Computed values

Q: What does r2SCAN+rVV10 give for substrate-free 1L 2H-MoS<sub>2</sub> with one Ti adatom?
A: The q at E<sub>F</sub> = E<sub>VBM</sub> + E<sub>g</sub>/2 is 0.00 e.

Q: What does DFT-HSE06 give for substrate-free 1L 2H-WSe<sub>2</sub> with one C adatom?
A: The q at E<sub>F</sub> = E<sub>VBM</sub> + E<sub>g</sub>/2 is 0.00 e, the q<sub>max</sub> (stable charge states) is 1 e and the lower limit of the stable charge-state range is 0.00 e.

Task: estimate the rev-vdW-DF2 result for Pb substituting for S in free-standing monolayer 2H-WS<sub>2</sub>.
Answer: q at E<sub>F</sub> = E<sub>VBM</sub> + E<sub>g</sub>/2 0.00 e

Task: estimate the dielectric-dependent range-separated hybrid r2SCAN result for Cl on Se's site in free-standing monolayer 2H-MoSe2.
Answer: q at E<sub>F</sub> = E<sub>VBM</sub> + E<sub>g</sub>/2 1 e, q<sub>max</sub> (stable charge states) 1 e and lower limit of the stable charge-state range -1 e

Task: estimate the r2SCAN+rVV10 result for Te on Mo's site in free-standing monolayer 2H-MoTe2.
Answer: q at E<sub>F</sub> = E<sub>VBM</sub> + E<sub>g</sub>/2 0.00 e

Q: What does DFT-HSE06 give for a vacancy of B in free-standing monolayer h-BN?
A: The q at E<sub>F</sub> = E<sub>VBM</sub> + E<sub>g</sub>/2 is -1 e, the q<sub>max</sub> (stable charge states) is 0.00 e and the lower limit of the stable charge-state range is -1 e.